Calculated properties

Na₂PbTcCl₈ [P2/m] by hybrid DFT (HSE06) → calculated band gap 1.84 eV
Sc₈Zn₂In [C2/m] by DFT (r2SCAN) → nearest neighbours (Sc–Zn) 2.76 Å, nearest neighbours (Sc–In) 2.99 Å